DFT results

* vanadium aluminum carbide MAX phase, +2.25% biaxial strain in the (10-10) plane, other dimensions held: PBEsol density of states within about 0.2 eV of the Fermi energy 0.592 states/eV per atom, total energy per atom referenced to zero strain 15.43 meV atom⁻¹, mean in-plane normal stress in the tension-positive convention 9.153 GPa
* distorted 1T-niobium ditelluride, +0.75% uniaxial strain along [010]: r²SCAN density of states within about 0.2 eV of the Fermi energy 0.415 states/eV per atom, total energy per atom referenced to zero strain 0.332 meV atom⁻¹, uniaxial stress σ (positive in tension) 0.586 GPa
* CuNi5Sb2 [I4/mmm]: r2SCAN+rVV10 density of states within about 0.2 eV of the Fermi energy 0.871 states/eV per atom
* Zr2CuGa3 [R-3m]: mBEEF density of states within about 0.2 eV of the Fermi energy 0.534 states/eV per atom